Within r2SCAN+SOC, Cu2HfIn2Ni2Ti (space group P-4m2) is found to have a density of electronic states g(E) within roughly 0.4 eV on either side of the Fermi level of 0.456 states/eV per atom.
Within r2SCAN meta-GGA, the point defect Si_Ga (next to 6 Co and 2 Fe) in Co5FeGa6 (space group C2/m) (substituted fraction x = 1/12) is found to have a substitutional energy of -0.5 eV.
Within DFT-LDA, the (11-20) surface of Zn2Al3 (space group P-3m1) (9.8 Å film) is found to have a work function φ of 4.4 eV.
A (11-20) slab of CMo2Ta (space group P63/mmc) (film 7.5 angstroms in thickness) was studied in r2SCAN meta-GGA, where its density of electronic states g(E) within roughly 0.2 eV on either side of the Fermi level equals 0.757 states/eV per atom.
Ag3Al2Ga (space group Pmmn) was studied in r2SCAN meta-GGA, where its volume per atom equals 17 A^3/atom.
Within HSE06 hybrid DFT, a neutral Y-on-Sc antisite in YScIn2N4 (space group P2/m) (32-atom cell) is found to have a calculated largest gap near EF of 2.949 eV and a calculated ε(lowest unoccupied) − ε(highest occupied) of 2.949 eV.
A (101) slab of γ-CuTi-type AgTi (film 5.4 angstroms in thickness) was studied in HISS (remark: doubtful), where its density of electronic states g(E) within roughly 0.2 eV on either side of the Fermi level equals 0.884 states/eV per atom.
Within HSE06 hybrid DFT, Hg2S6SeTeZn6 (space group Imm2) is found to have a volume per atom of 23 A^3/atom.
The point defect Ni_Al in AgAlCu2S4 (space group I-42m) (substituted fraction x = 1/4) was studied in DFT (PBEsol), where its substitutional energy equals 2.0 eV.
Within PET-OMat-S+D3(BJ) (machine-learned potential), an ultrathin sheet of ClCuSe2 (space group P21/c) (2-layer) is found to have a cleavage energy of 0.4 J/m².
NbS7SeW3 (space group Cm) was studied in r2SCAN meta-GGA, where its density of electronic states g(E) within roughly 0.4 eV on either side of the Fermi level equals 0.266 states/eV per atom.
The point defect V_In^× in Co3In2O8 (space group C2/m) (26 atoms per supercell, pure elements as reference) was studied in r2SCAN+rVV10 (remark: doubtful: it includes the strain energy of another functional's geometry), where its formation energy equals 6.3 eV.
The point defect Na_Li in F6IrLi (space group R-3) (substituted fraction x = 1/4) was studied in r2SCAN+D3(BJ), where its net μ_spin per cell equals 8 μB and its maximum local spin moment equals 1.059 μB.
A neutral Nb vacancy in NbIr7 (space group Fm-3m) (32-atom cell, Nb-rich) was studied in LDA+SOC (remark: doubtful: it includes the strain energy of another functional's geometry), where its formation energy equals 3.6 eV.
Within TM, Mn substituting for Al (site 2 of 3) in Ga4Al3N7 (space group Cm) (16.7% Mn) is found to have a net μ_spin per cell of 0.000 μB and a maximum local spin moment of 0.020 μB.
The point defect Sr_Ca^× in Ca2Si2SrZn2 (space group R-3m) (28 atoms per supercell, pure elements as reference) was studied in DFT (PBEsol), where its formation energy equals 0.0 eV.